Computed values

| compound | symmetry | functional | result |
|---|---|---|---|
| AsO2 | Pnma | G0W0 with spin-orbit coupling | theoretical band gap 6.72 eV |
| Nd₃AsTe₃ | R3c, rhombohedral | r2SCAN+rVV10 | heat of formation -1.73 eV atom⁻¹ |
| ZrMgN₂ | R3̄m, rhombohedral | r²SCAN | heat of formation -1.60 eV atom⁻¹ |
| RbRu2O6 | P63/mcm | r²SCAN | B_0 57 GPa |